Calculated properties

binary-encounter-Bethe (BEB) theory on G0W0 levels//ωB97X-D3(BJ) gives gaseous Zr(NMe2)(OH) (name: (dimethylamido)(hydroxo)zirconium) (remark: not checked against measurements; a ground state's spin is unsure; spin-contaminated) a Maxwellian-averaged ionization rate coefficient at an electron temperature of 2 eV of 2.9e-15 m³/s, a Maxwellian-averaged ionization rate coefficient at an electron temperature of 3 eV of 1.2e-14 m³/s, a Maxwellian-averaged ionization rate coefficient at an electron temperature of 5 eV of 4.4e-14 m³/s and a Maxwellian-averaged ionization rate coefficient at an electron temperature of 10 eV of 1.6e-13 m³/s.
r2SCAN-D4/SMD//B3LYP-D4 predicts that the aqueous cleavage of the Si-Ge bond of Si(OH)3-Ge(SiH3)3 (a cluster model of SiGe) by OH⁻ (3 further explicit waters, etchant at 1 mol/L, associative path) (remark: this method missed its lab check; in ωB97M-V/SMD it lies below a neighboring minimum, so is no barrier from that side) has a Gibbs free energy change ΔG on going from the separated reactants to the second TS (Si–Ge scission) at 25 °C of -5.7 kJ mol⁻¹.
TASK on r2SCAN+rVV10 geometries predicts that Cd-doped γ-InSe (space group R3m), 2% Cd on the In sublattice, 3.4×10²⁰ cm⁻³ (bulk layered crystal, periodic array of neutral dopants, site beside 3 Se and 1 In (in its layer's upper half, along z), at the undoped r2SCAN+rVV10 lattice, site symmetry 3m, no spin-orbit coupling) (remark: not checked against measurements; another form is close in energy, and other methods may prefer it) has a band velocity at the Fermi surface normalized to the undoped band's (corrected for the dopant array's band folding) of 0.98, a Fermi-surface spectral weight of the unfolded band of 88 %, a projection of the band onto Cd atoms at the Fermi surface of 2.8 % and a site-projected band weight at the Fermi surface (replaced atom, before doping) of 0.5 %.
r2SCAN+rVV10 predicts that HF-adsorbed fluorinated m-HfO2(-111) (rearranged, with surface F, 4.6 HF/nm²) (1.31 nm² cell) (remark: a rebuilt layer, which a real surface needn't reach) has a mean QTAIM (Bader) atomic charge in the starting surface, surface Hf subsequently bonded to 1 added F of 2.79 e, a mean atoms-in-molecules (AIM) Bader charge after the modification for surface Hf having 1 added F in its coordination shell of 2.83 e, a pre-modification mean length of intact back-bonds to F and O at surface Hf sites that receive 1 added F of 2.171 angstrom and a mean back-bond length after the modification step for surface hafnium bearing 1 added F (intact bonds to fluorine and oxygen only) of 2.182 angstrom.
HSE06 predicts that the Ti–N complex (Ti_Zr–N_O) in monoclinic zirconia (charge 0, spin 1/2, on the O site with 3 Zr at a mean 2.09 Å, about C1 symmetry, nucleus: O with 3 Zr at 2.05 to 2.16 Å, 2.83 Å from the atom with the most spin) (remark: this charge is never the stable one) has a net p-electron spin within the atom's projector augmented-wave sphere of 0.018 electrons.
r2SCAN with HSE06 band edges predicts that a B interstitial (B_i) in AlAs8Ga7 (F-43m, cubic) (an ordered alloy) (remark: a lower state may be missing) has a zero-phonon line energy E_ZPL for capture of a hole by the defect with charge -1 of 1.06 eV, a structural relaxation energy after a defect of charge -1 captures a hole of 0.29 eV and an emission bandwidth at 300 K for hole capture by a center of charge -1 of 0.30 eV.
LAK on r2SCAN geometries predicts that an O atom (bonded to 1 Ga and 2 Zn at 1.81 to 2.13 Å) in amorphous Ga-Zn oxide (Ga:Zn = 5:1) (defect-free, quenched sample 5) (remark: such values missed their lab check; a learned potential made the glass) has a ¹⁷O C_Q of 4.48 MHz.
rev-vdW-DF2 gives a GaSe/CuBiP2Se6 heterostructure (monolayer on polar monolayer) (√3×√3 on 1×1 cells, rotated by 30°, the polar layer strained to fit, the polar layer's dipole away from GaSe, which lies on its side without the Cu) (remark: not checked against measurements) a valence band edge referenced to the upper vacuum level of -5.844 eV and an EC − E_vac,top of -4.757 eV.
r2SCAN+rVV10 predicts that a single S adatom on the Nb(110) surface (remark: not checked against measurements) has an adsorption energy relative to the free atom (negative = bound) of -6.798 eV.
HSE06 predicts that Cl on O's site in amorphous In-Ga-Zn oxide (In:Ga:Zn = 1:1:2) (mean over sites, Fermi level at the conduction band minimum, against ½Cl2 and ½O2) (remark: a learned potential made the glass; not checked against measurements) has a ΔEf (charge +1) of 1.47 eV.
HSE06 gives a substitutional Fe impurity at the Al site (Fe_Al) in wurtzite aluminum nitride (charge 0, spin 5/2, about C3v symmetry, nucleus: Al with 4 N at 1.89 to 1.90 Å, 4.97 Å from the atom with the most spin) an aluminum-27 nuclear quadrupole coupling eQV_zz/h of 1.91 MHz, a quadrupole asymmetry parameter of 0.00, a net spin within the atom's Voronoi cell of 0.001 electrons and a net p-electron spin within the atom's projector augmented-wave sphere of 0.001 electrons.
B2GP-PLYP-D3(BJ)//ωB97X-D3(BJ) predicts that the gas-phase dissociative ionization e⁻ + Fe(C2Me2)(CO)4 → Fe(C2Me2)(CO)3⁺ + CO + 2 e⁻ (C2Me2: 2-butyne) (remark: not checked against measurements; the double hybrid and the other functionals disagree; a ground state's spin is unsure) has a minimum energy thermochemically required for the reaction at 0 K of 9.71 eV.
r²SCAN gives an In atom (bonded to 6 O; 3.57 Å from the defect) at interstitial H (charge -1; as H on metal; nearest metals In at 2.0 Å, In at 2.0 Å, Zn at 2.6 Å, Zn at 3.0 Å and Ga at 3.2 Å) in amorphous In-Ga-Zn oxide (In:Ga:Zn = 5:1:3) (remark: such values missed their lab check, which had only other elements; a learned potential made the glass; usually not the lowest form at this charge; the sign means little, as η is near 1) a ¹¹⁵In quadrupolar coupling constant C_Q of 139 MHz and a η (EFG) of 0.92.
r2SCAN on HSE06 geometries gives a substitutional S impurity at the O site (S_O) in HZO (Pc, monoclinic) (polar orthorhombic phase, Hf and Zr in alternate (001) planes, charge +1, spin 1/2, on the O site with 2 Hf and 1 Zr at a mean 2.11 Å, about C1 symmetry, nucleus: Hf with 6 O at 2.03 to 2.25 Å and 1 S at 2.37 Å, 2.37 Å from the atom with the most spin) (remark: this charge is never the stable one; the isotropic part lacks core polarization) an isotropic component of the ¹⁷⁷Hf hyperfine tensor of -15.3 MHz and a dipolar ¹⁷⁷Hf hyperfine coupling constant T (A∥ = a_iso + 2T) of -0.77 MHz.
HSE06 gives Al on Y's site next to a vacancy of Y in cubic Y2O3 (Ia-3) (in its lowest form at each charge) (remark: not checked against measurements) an E_f(strained) − E_f(unstrained) for q = -3 at EF = E_VBM, hydrostatic ΔV/V0 = -1.5% of 61 meV, an E_f(strained) − E_f(unstrained) for q = -3 at EF = E_VBM, hydrostatic ΔV/V0 = +1.5% of -81 meV, a change in defect formation energy at -2% biaxial strain in the (001) plane, most favorable orientation, charge state -3, Fermi level at the VBM of -210 meV, a change in defect formation energy at +2% biaxial strain in the (001) plane, most favorable orientation, charge state -3, Fermi level at the VBM of -490 meV, a ΔE_form (-1% strain, uniaxial stress ∥ [110], q = -3, EF at VBM, most stable orientation) of -114 meV and a ΔE_form (+1% strain, uniaxial stress ∥ [110], q = -3, EF at VBM, most stable orientation) of -168 meV.
r2SCAN+rVV10 with HSE06 band edges + a hydrogenic model with r2SCAN's band mass gives a substitutional Be impurity at the Al site (Be_Al) in Al4AsSb3 (P-43m, cubic) (an ordered alloy, in the growth that favours it most, with chemical potentials relative to the elements of 0 eV for Be and -0.48 eV for Al) (remark: not checked against measurements) an E_f(q = 0, EF = E_VBM) of 0.97 eV.
r2SCAN+rVV10 predicts that a surface O atom (bonded to H and In, and to Pt of the adsorbate; level with the adsorbate-free surface's top heavy atom) beside intact adsorbed Pt(MeCp)Me3 on InGaZnO4 (amorphous, 6.9 surface OH per nm²) (coverage 0.86 per nm²) (remark: one small patch, and a learned potential made the glass; the surface is metastable, as it has a lower form; partly dissociated, with a bond stretched by over 18%; a bond of the surface opens) has a bonded O–H distance of 0.97 angstrom, a bonded O–In distance of 2.10 angstrom and an O–Pt bond length to the adsorbate of 2.24 angstrom.
LAK on r2SCAN geometries predicts that an O atom (bonded to 2 In, 1 Ga and 1 Zn; 3.07 Å from the defect) at interstitial H (charge -1; as a hydroxyl; nearest metals In at 2.7 Å, Zn at 2.7 Å, Zn at 2.7 Å, Ga at 2.9 Å and Zn at 3.0 Å) in amorphous In-Ga-Zn oxide (In:Ga:Zn = 2:1:2) (remark: such values missed their lab check; a learned potential made the glass; metals trap two of the electrons, and in HSE06 such forms are almost never as stable as charge +1; includes a lasting rearrangement of the glass; the sign means little, as η is near 1) has a ¹⁷O C_Q of -3.15 MHz.
HISS gives interstitial H in amorphous In-Sn oxide (In:Sn = 9:1) (Fermi level at the conduction band minimum, against ½H2) (remark: a learned potential made the glass; not checked against measurements; some of its traps are shallow in r2SCAN, and may ionise in a larger cell) a SD of E_form over sites (charge state -1) of 0.57 eV.
r²SCAN predicts that cleavage on the (111) plane of TiC (Fm-3m) (cut between atomic planes 1.25 Å apart, with C outermost on one side and Ti on the other) (remark: r2SCAN probably overstates the clean faces' magnetism) has a largest local moment μ_max for a cleavage gap opened by 1.9 Å without relaxation of 0.58 Bohr magnetons.
HSE06 predicts that the vacancy–Sn complex (V_Si–Sn_Ge) in zinc-blende GeSi (an ordered alloy, charge +1, spin 1/2, about Cs symmetry, nucleus: Si with 4 Ge at 2.40 Å, 6.09 Å from the atom with the most spin, mean of 2 alike) (remark: sensitive to the k-mesh; the isotropic part lacks core polarization) has a weakest principal silicon-29 hyperfine coupling of -4.35 MHz, a ²⁹Si principal hyperfine coupling constant (intermediate in magnitude) of -4.63 MHz and a ²⁹Si principal hyperfine coupling constant of largest magnitude of -10.2 MHz.
ωB97X-D3(BJ) predicts that the gas-phase protolysis Co(EtCp)2 + HCl → Co(EtCp)Cl + EtCpH (EtCpH: 1-ethylcyclopentadiene) has a transition-state entropy at 298 K and 1 bar (relative to the separated reactants, doublet path, step 2 of 2) of -153.8 J/(mol K) and a zero-point contribution to the transition-state enthalpy (relative to the separated reactants, doublet path, step 2 of 2) of 15.9 kJ/mol.
PBEsol ΔSCF on r2SCAN geometries predicts that an N atom (bonded to 4 Ti at 2.08 to 2.17 Å and 1 Al at 2.09 Å; bonded to the added Al; in the electrode's outer plane) at Al on Ti's site (0.3 Å outside the electrode's outer plane) in a stack of amorphous Ta2O5 between TiN(001) electrodes with 5.2 more O per nm² (remark: atoms' shifts narrowly missed their lab check; one small model of the interface) has a N 1s core-level shift relative to the same atom in the defect-free structure of -0.17 eV, an initial-state contribution to the N 1s core-level shift relative to the same atom without the defect of -0.22 eV and a final-state (screening) contribution to the N 1s binding energy shift relative to the same atom in the defect-free structure of 0.05 eV.
r²SCAN gives Y,Mo-codoped polar orthorhombic Hf0.5Zr0.5O2 (Pca2₁) with 12.5% Y and 6.25% Mo on the cation sites (stress-free, one quasi-random Hf13Zr13Y4Mo2O64 cell) (remark: not checked against measurements) a Hill average of the bulk modulus, KH of 173 GPa and a shear modulus (Voigt–Reuss–Hill average) of 91 GPa.
PBE0-D3(BJ)/SMD//B3LYP-D4 gives the aqueous cleavage of the Si-Si bond of SiH(SiH3)2-SiH3 (a cluster model of silicon) by OH⁻ (2 further explicit waters, etchant at 1 mol/L, associative path) (remark: this method missed its lab check) a maximum Gibbs energy rise from the reactants or any minimum to a later transition state at 25 °C of 52.5 kJ mol⁻¹ and a log10 of the Eyring rate constant per bond (s⁻¹) at 25 °C and 1 M etchant of 3.6.
rev-vdW-DF2 on r2SCAN+rVV10 geometries gives the reaction Si-O + H2 → Si-H + H-O of one molecule with one Si-O bond in non-crystalline SiO2 of normal mass density from a bond-switching simulation (at one 1.61 Å bond picked as typical, with the attacked Si bonded to 4 O, and the leaving O to 2 Si at an angle of 146° to the bond) (remark: barely checked against measurements; the glass is a bond-switching model; probably about 0.2 eV too low, to judge by coupled cluster on molecules) an E(TS) − E(free molecule) − E(empty glass) of 2.46 eV and an energy barrier relative to the most stable pre-reaction complex at the bond of 2.33 eV.
r2SCAN on r2SCAN+rVV10 geometries predicts that a surface Zn atom (bonded to 4 O; 1.3 Å below the adsorbate-free surface's top heavy atom; one of 4 alike) beside intact adsorbed SiF4 on hydroxylated wurtzite ZnO(0001), with 5.6 bridging OH per nm² (coverage 0.92 per nm²) (remark: the slab has an unscreened polarization field; a bond of the surface opens) has a ground-state Bader charge of Zn of 1.28 e, a final-state Bader charge of Zn, including the core-hole charge of 1.86 e and a full span of initial-state Zn 2p3/2 XPS shifts within the set of like atoms (highest − lowest) of 0.32 eV.
PBEsol on r2SCAN geometries predicts that substitutional K on the Ir site in amorphous Ir45Ta55 (mean over sites) (remark: not checked against measurements; a learned potential made the glass; only 2 sites gave a value) has a substitutional defect formation energy (bulk K and bulk Ir reservoirs) of 6.42 eV.
optB88-vdW//rev-vdW-DF2 predicts that PF3* → PF2* + F* on Pt(111) (remark: the same calculation in rev-vdW-DF2 missed its lab check) has an activation energy from the adsorbed reactant of 1.37 eV and a TS energy vs. gas-phase reactant of -0.34 eV.
a mean-field microkinetic model on rev-vdW-DF2 (worse than guessing on published processes) gives thermal ALD of Mo5Si3 on Si-terminated Mo5Si3(110) from MoO2Br2, then Si3H8 (doses: 10 Pa for 2 s then 100 Pa for 10 s, with 5 s purges) (remark: this model missed its lab check; some by-products' volatility is assumed; saturation is unsure, as dense layers rebuild the surface; no growth of Mo5Si3, with solid SiO2 favoured; that may be false, as this functional puts deposition too far uphill) a net areal density of Mo atoms added per cycle at 100 °C of 0.00 atoms/nm², a net areal density of Si atoms added per cycle at 100 °C of 0.00 atoms/nm², a net areal density of Mo atoms added per cycle at 200 °C of 0.00 atoms/nm², a net areal density of Si atoms added per cycle at 200 °C of 0.00 atoms/nm², a net areal density of Mo atoms added per cycle at 300 °C of 0.00 atoms/nm² and a net areal density of Si atoms added per cycle at 300 °C of 0.00 atoms/nm².
PBE0-D3(BJ) on r2SCAN+rVV10 geometries gives the reaction W-O + HCl → W-Cl + H-O of one molecule with one W-O bond in amorphous WO3 (at one 1.7 Å bond picked for a low transition state, with the attacked W bonded to 5 O, and the leaving O to 1 W) (remark: not checked against measurements; a learned potential made the glass; its cells are open ones, with large voids; the search is unsure in glasses with a metal) a reactant complex energy with respect to the isolated molecule and the empty glass of -0.37 eV.
harmonic transition-state theory on r2SCAN+rVV10//rev-vdW-DF2 gives the reaction Ru(acac)2* → Ru(acac)* + acac* on Al-terminated RuAl(100) precovered with 7.4 Al per nm² (1.61 nm² cell, acac: acetylacetonate) (remark: the same calculation in rev-vdW-DF2 missed its lab check on clean surfaces' barriers; the surface itself rearranges) a log10 of the site-normalized backward rate constant in s⁻¹ at unit coverages, 300 °C of 1.0.